Fe5Co (space group P4/mmm, no. 123) by r²SCAN → theoretical band gap 0.00 eV
Ac2PtN2 (space group I4/mmm) by r²SCAN → theoretical band gap 0.11 eV